Computed values

With r2SCAN+D3(BJ)-ATM, we obtain for ordered In0.375Ga0.625Te0.25Se0.25S0.5 (space group P3m1) a heat of formation of -0.60 eV/atom.

Calculations on Cd2Ag2AsPO8 (space group Amm2) with RPBE yield a harmonic average of the effective mass of holes over crystal directions of 1.986 m₀.

With r²SCAN, we obtain for ordered Sn0.25Si0.25Ge0.5 (space group P-4m2) a Debye temperature from elastic constants of 349.8 K.

Calculations on the (001) surface plane of cubic ScN (6.8 Å thick layer) with PBE yield an E_surf of 1.19 J m⁻².

With PBEsol, we obtain for ordered ZrSn0.5Si0.5O4 (space group P-1) a ρ of 5.635 g/cc, a mean nearest-neighbor separation of 1.908 angstrom, a lattice parameter along the a axis of 4.713 angstrom, a b-axis lattice constant of 5.518 angstrom, a unit-cell edge length c of 5.563 angstrom and an average distance from Zr to its 6 nearest neighbors of 2.094 angstrom.

With AM05, we obtain for a neutral Ti monovacancy (V_Ti) (site 2 of 2) in ordered Zr0.25Ti0.75O2 (space group C222) (cell size N_atoms = 36) a max. atomic spin moment ms of 0.934 μ_B.

Calculations on NbSiC2 (space group P3m1) with SevenNet-l3i5 (machine-learned potential) yield a bulk elastic modulus of 192 GPa.

Calculations on Sc2In2Al3GaN8 (space group C2/m) with PBEsol yield a ρ of 5.910 g/cc, a mean nearest-neighbor separation of 2.118 angstrom, a lattice parameter along the a axis of 10.62 angstrom, a b-axis lattice constant of 6.115 angstrom, a unit-cell edge length c of 6.187 angstrom and a lattice angle β of the conventional cell of 125.5 °.